(110) AuAg5 surface in P4/mmm, d_slab = 8.2 Å | HISS (remark: doubtful) | density of states within about 0.2 eV of the Fermi level 0.267 states/eV per atom
(101) EuRu2As2 surface in I4/mmm, d_slab = 3.9 Å | r2SCAN (remark: doubtful: it includes the strain energy of another functional's geometry) | surface energy 1.42 J/m²
Na2Li2CaBi2 in R-3m | PET-OMAD-S (machine-learned potential) | bulk modulus 24 GPa
ZrReS4, neutral Re vacancy in a sheet, 36-atom cell, from the pure elements | HSE06 (remark: doubtful: it includes the strain energy of another functional's geometry) | defect formation energy 4.01 eV
Cu3AsS4 in I-42m, Ir substituting for As, 1 in 4 | r2SCAN | substitution energy 0.04 eV
Ga7HgP4As4 in P1, two solute atoms far from each other | PET-OMat-S (machine-learned potential) (remark: doubtful: the cell, or its vacuum, may be too small for this result) | interaction energy of the pair (negative for attraction) -0.894 eV
Ga6P2AsSb3 in P3m1, Ge substituting for Sb (site 2 of 3), 1 in 9 | TPSS (remark: doubtful: it includes the strain energy of another functional's geometry) | substitution energy 0.18 eV
(110) La8PtAu2 surface in C2/m, d_slab = 10.0 Å | r2SCAN | density of states within about 0.2 eV of the Fermi level 1.303 states/eV per atom
(100) GeO2 surface in C2/m, d_slab = 13.7 Å | HISS | ionization potential 10.63 eV
MnFe3Co in Cmmm | r2SCAN (remark: doubtful; without LO-TO splitting) | top optical phonon 347 cm⁻¹
VPd3 in Pm-3m, Bi substituting for V, 1 in 8 | HSEsol (remark: not the ground state; doubtful: the run may have ended in a false, metastable or unconverged electronic or spin state) | density of states within about 0.4 eV of the Fermi level 0.397 states/eV per atom | spin polarisation near the Fermi level 30.34 % | net spin moment of the cell 12.22 μB | largest spin moment on one atom 2.044 μB
(110) Zr2TiCu surface in P4/mmm, d_slab = 4.3 Å | MS-PBEl (remark: doubtful: it includes the strain energy of another functional's geometry) | surface energy 1.55 J/m²
CuP4, (010) film, around 7 angstroms thick, outermost phosphorus swapped out for arsenic | r2SCAN | calculated band gap 0.00 eV
CaRhSi in P4/nmm | PBEsol+DMFT | largest lasting moment of a d shell in the paramagnet 0.000 μB | largest instantaneous moment of a d shell 1.133 μB | mass enhancement of the quasiparticles 1.025
Fr2PdBr6 in Fm-3m, Co substituting for Pd, 1 in 4 | r2SCAN | net spin moment of the cell 1 μB
Ca2Pd2Ga in C2/c, (100) surface, 9.5 Å film | HSE06 | density of states within about 0.2 eV of the Fermi level 0.377 states/eV per atom